Simulation summary

## rhodium diantimonide (Pnnm)
r2SCAN+rVV10 results
crystal density: 8.72 g/cm3
E_coh per atom: 4.29 eV/atom
DOS at E_F: 0.222 per eV per atom
observed: RhSb2 (arsenopyrite, P21/c): density = 8.867 g/cm³ (298 K)